Computed values

InGaZnO4 quenched into the amorphous state at 3 K ps⁻¹, In atom (bonded to 6 O; 2.61 Å from the defect) at interstitial H (charge +1; as a hydroxyl; nearest metals In at 2.6 Å, Zn at 2.6 Å, In at 2.6 Å, Ga at 2.7 Å and Zn at 2.9 Å)
functional: LAK on r²SCAN geometries
remark: such values missed their lab check, which had only other elements; a learned potential made the glass; includes a lasting rearrangement of the glass
nuclear quadrupole interaction constant C_Q(¹¹⁵In): -180 MHz